## Ga-Zn-O in the amorphous phase (Ga:Zn at. ratio 1:5), Zn atom (neighbours O at 1.94, 1.94, 1.94 and 2.11 Å; nearest metal Zn at 2.86 Å; 7.27 Å from the defect) at an O vacancy holding one H (charge 0; as H on metal; the missing O was bonded to 1 Ga and 2 Zn; nearest metals Zn at 1.8 Å, Zn at 2.1 Å, Zn at 2.7 Å, Ga at 2.7 Å and Zn at 2.8 Å)
HSE06 on r²SCAN geometries results
remark: not checked against measurements; a learned potential made the glass; the isotropic part lacks core polarization; this form is never the stable one in HSE06
⁶⁷Zn isotropic hyperfine parameter A_iso: 8.2 MHz
smallest-magnitude principal value of the ⁶⁷Zn hyperfine tensor: 7.4 MHz
⁶⁷Zn hyperfine principal value (intermediate in magnitude): 7.6 MHz
largest-magnitude principal value of the ⁶⁷Zn hyperfine tensor: 9.7 MHz